Calculated properties

* α-Al2O3 in R-3c, N on O's site next to Zn on Al's site, charge +1, spin 1/2, about C1 symmetry: DD-PBE0 on HSE06 geometries (remark: this charge is never the stable one) total aluminum spin population 0.01 electrons, total nitrogen spin population 0.74 electrons, total oxygen spin population 0.23 electrons, total zinc spin population 0.02 electrons
* wurtzite AlN in P6₃mc, #186, Li-Li pair (Li_Al–Li_Al), charge -1, spin 1/2, about C1 symmetry: HSE06 (remark: the ground state is unsure) total aluminum spin population 0.04 electrons, total lithium spin population 0.05 electrons, total nitrogen spin population 0.91 electrons
* MgO in Fm-3m, Al on Mg's site next to B on Mg's site, charge +1, spin 1/2, about Cs symmetry: DD-PBE0 on HSE06 geometries total aluminum spin population 0.00 electrons, total boron spin population 0.68 electrons, total magnesium spin population 0.04 electrons, total oxygen spin population 0.28 electrons